non-crystalline In0.9Zn0.1O1.45; r²SCAN+rVV10 (remark: a learned potential made the glass); c_v (harmonic, 100 K) 0.171 J/(g K); c_v (harmonic, 150 K) 0.245 J/(g K); c_v (harmonic, 200 K) 0.301 J/(g K); c_v (harmonic, 250 K) 0.340 J/(g K); c_v (harmonic, 300 K) 0.368 J/(g K); c_v (harmonic, 400 K) 0.402 J/(g K)
amorphous In90Si10 oxide; r²SCAN+rVV10 (remark: a learned potential made the glass); c_v (harmonic, 100 K) 0.171 J/(g K); c_v (harmonic, 150 K) 0.246 J/(g K); c_v (harmonic, 200 K) 0.303 J/(g K); c_v (harmonic, 250 K) 0.345 J/(g K); c_v (harmonic, 300 K) 0.375 J/(g K); c_v (harmonic, 400 K) 0.414 J/(g K)
non-crystalline Si0.81Zr0.19O2; r²SCAN+rVV10 (remark: a learned potential made the glass); c_v (harmonic, 100 K) 0.244 J/(g K); c_v (harmonic, 150 K) 0.373 J/(g K); c_v (harmonic, 200 K) 0.481 J/(g K); c_v (harmonic, 250 K) 0.570 J/(g K); c_v (harmonic, 300 K) 0.644 J/(g K); c_v (harmonic, 400 K) 0.756 J/(g K)
amorphous Ge34Ga24Se42; r²SCAN+rVV10 (remark: a learned potential made the glass); c_v (harmonic, 100 K) 0.223 J/(g K); c_v (harmonic, 150 K) 0.272 J/(g K); c_v (harmonic, 200 K) 0.296 J/(g K); c_v (harmonic, 250 K) 0.309 J/(g K); c_v (harmonic, 300 K) 0.316 J/(g K); c_v (harmonic, 400 K) 0.324 J/(g K)
amorphous Si90B10 oxide; r²SCAN+rVV10 (remark: a learned potential made the glass); c_v (harmonic, 100 K) 0.261 J/(g K); c_v (harmonic, 150 K) 0.410 J/(g K); c_v (harmonic, 200 K) 0.538 J/(g K); c_v (harmonic, 250 K) 0.647 J/(g K); c_v (harmonic, 300 K) 0.740 J/(g K); c_v (harmonic, 400 K) 0.885 J/(g K)
amorphous Ge42S58; r²SCAN+rVV10 (remark: a learned potential made the glass); c_v (harmonic, 500 K) 0.488 J/(g K); c_v (harmonic, 600 K) 0.494 J/(g K)
non-crystalline Se39As37Ge24; r²SCAN+rVV10 (remark: a learned potential made the glass); c_v (harmonic, 100 K) 0.219 J/(g K); c_v (harmonic, 150 K) 0.267 J/(g K); c_v (harmonic, 200 K) 0.290 J/(g K); c_v (harmonic, 250 K) 0.303 J/(g K); c_v (harmonic, 300 K) 0.310 J/(g K); c_v (harmonic, 400 K) 0.318 J/(g K)
amorphous Si53Al47 oxynitride with 39% N; r²SCAN+rVV10 (remark: a learned potential made the glass); c_v (harmonic, 500 K) 0.984 J/(g K); c_v (harmonic, 600 K) 1.05 J/(g K)
amorphous GeSb4Te7; r²SCAN+rVV10 (remark: a learned potential made the glass); c_v (harmonic, 500 K) 0.204 J/(g K); c_v (harmonic, 600 K) 0.205 J/(g K)
amorphous Zr79Nb21; r²SCAN (remark: a learned potential made the glass; some cells are partly ordered); c_v (harmonic, 500 K) 0.269 J/(g K); c_v (harmonic, 600 K) 0.270 J/(g K)
non-crystalline Ge50Te38As12; r²SCAN+rVV10 (remark: a learned potential made the glass); c_v (harmonic, 500 K) 0.262 J/(g K); c_v (harmonic, 600 K) 0.263 J/(g K)
non-crystalline Al2O3-CaO (34.2 mol% Al2O3, balance CaO); r²SCAN+rVV10 (remark: a learned potential made the glass); c_v (harmonic, 500 K) 0.915 J/(g K); c_v (harmonic, 600 K) 0.952 J/(g K)
non-crystalline Bi2O3-doped TiO2 (9.9 mol% Bi2O3); r²SCAN+rVV10 (remark: a learned potential made the glass); c_v (harmonic, 100 K) 0.197 J/(g K); c_v (harmonic, 150 K) 0.307 J/(g K); c_v (harmonic, 200 K) 0.394 J/(g K); c_v (harmonic, 250 K) 0.459 J/(g K); c_v (harmonic, 300 K) 0.506 J/(g K); c_v (harmonic, 400 K) 0.567 J/(g K)
non-crystalline SiO2-CaO-B2O3-Al2O3 (25.4 mol% CaO, 8.1 mol% B2O3 and 7.5 mol% Al2O3, balance SiO2); r²SCAN+rVV10 (remark: a learned potential made the glass); c_v (harmonic, 100 K) 0.288 J/(g K); c_v (harmonic, 150 K) 0.440 J/(g K); c_v (harmonic, 200 K) 0.564 J/(g K); c_v (harmonic, 250 K) 0.667 J/(g K); c_v (harmonic, 300 K) 0.752 J/(g K); c_v (harmonic, 400 K) 0.880 J/(g K)
non-crystalline B2O3-Y2O3-ZrO2-SiO2 (27.8 mol% SiO2, 20.8 mol% B2O3 and 18.1 mol% Y2O3, balance ZrO2); r²SCAN+rVV10 (remark: a learned potential made the glass); c_v (harmonic, 500 K) 0.684 J/(g K); c_v (harmonic, 600 K) 0.719 J/(g K)
a-Co45Fe35Al10B10; r²SCAN (remark: a learned potential made the glass); c_v (harmonic, 500 K) 0.479 J/(g K); c_v (harmonic, 600 K) 0.486 J/(g K)
non-crystalline Se30As29Ag22Ge19; r²SCAN+rVV10 (remark: a learned potential made the glass); c_v (harmonic, 500 K) 0.296 J/(g K); c_v (harmonic, 600 K) 0.297 J/(g K)
non-crystalline ZrO2-HfO2-La2O3 (30.5 mol% HfO2 and 13 mol% La2O3, balance ZrO2); r²SCAN+rVV10 (remark: a learned potential made the glass); c_v (harmonic, 100 K) 0.153 J/(g K); c_v (harmonic, 150 K) 0.230 J/(g K); c_v (harmonic, 200 K) 0.288 J/(g K); c_v (harmonic, 250 K) 0.330 J/(g K); c_v (harmonic, 300 K) 0.359 J/(g K); c_v (harmonic, 400 K) 0.397 J/(g K)
non-crystalline Al0.5Hf0.39Sc0.11O0.73N0.65; r²SCAN+rVV10 (remark: a learned potential made the glass); c_v (harmonic, 100 K) 0.136 J/(g K); c_v (harmonic, 150 K) 0.215 J/(g K); c_v (harmonic, 200 K) 0.282 J/(g K); c_v (harmonic, 250 K) 0.337 J/(g K); c_v (harmonic, 300 K) 0.379 J/(g K); c_v (harmonic, 400 K) 0.434 J/(g K)
non-crystalline SiO2-CaO (43 mol% CaO, balance SiO2); r²SCAN+rVV10 (remark: a learned potential made the glass); c_v (harmonic, 100 K) 0.294 J/(g K); c_v (harmonic, 150 K) 0.447 J/(g K); c_v (harmonic, 200 K) 0.566 J/(g K); c_v (harmonic, 250 K) 0.659 J/(g K); c_v (harmonic, 300 K) 0.733 J/(g K); c_v (harmonic, 400 K) 0.841 J/(g K)
non-crystalline Sn0.51Zn0.35In0.14O1.58; r²SCAN+rVV10 (remark: a learned potential made the glass); c_v (harmonic, 500 K) 0.465 J/(g K); c_v (harmonic, 600 K) 0.479 J/(g K)
non-crystalline Al0.55Hf0.24Si0.21O1.09N0.42; r²SCAN+rVV10 (remark: a learned potential made the glass); c_v (harmonic, 100 K) 0.156 J/(g K); c_v (harmonic, 150 K) 0.256 J/(g K); c_v (harmonic, 200 K) 0.343 J/(g K); c_v (harmonic, 250 K) 0.415 J/(g K); c_v (harmonic, 300 K) 0.472 J/(g K); c_v (harmonic, 400 K) 0.552 J/(g K)
non-crystalline Ta2O5-ZrO2 (40.8 mol% Ta2O5, balance ZrO2); r²SCAN+rVV10 (remark: a learned potential made the glass); c_v (harmonic, 500 K) 0.403 J/(g K); c_v (harmonic, 600 K) 0.417 J/(g K)
a-Ni65Zn35; r²SCAN (remark: a learned potential made the glass; some cells are partly ordered); c_v (harmonic, 100 K) 0.243 J/(g K); c_v (harmonic, 150 K) 0.315 J/(g K); c_v (harmonic, 200 K) 0.351 J/(g K); c_v (harmonic, 250 K) 0.370 J/(g K); c_v (harmonic, 300 K) 0.381 J/(g K); c_v (harmonic, 400 K) 0.393 J/(g K)